r2SCAN on PBEsol geometries predicts that Ir randomly substituted for Ti in TiSi2 (titanium disilicide) (Fddd) (defect-to-lattice-site ratio 2.9:100, corresponding to 9% of the titanium positions) has a rough share of the projected density of states at the Fermi level (on Ti) of 75 %, a rough share of the projected density of states at the Fermi level (on Si) of 18 % and a rough share of the projected density of states at the Fermi level (on Ir) of 8 %. r2SCAN on PBEsol geometries predicts that Re randomly substituted for Ta in Ta (elemental tantalum) (Im-3m) (3.0 defects per 100 lattice sites) has a rough share of the projected density of states at the Fermi level (on Ta) of 99 % and a rough share of the projected density of states at the Fermi level (on Re) of 1 %.